First-principles data

Al₂In₃GaSe₆, 2D sheet by PBE+D3(BJ) (remark: doubtful: it includes the strain energy of another functional's geometry) → energy of mixing from In5GaSe6 and Al5GaSe6 as such sheets -6.556 meV/atom
Al₃In₂GaSe₆, 2D sheet by DFT (PBEsol) (remark: doubtful: it includes the strain energy of another functional's geometry) → energy of mixing from In5GaSe6 and Al5GaSe6 as such sheets -15.82 meV/atom